Calculated properties

DFT (r2SCAN) run on Y6MgNi2 (Immm) finished: bulk modulus = 53 GPa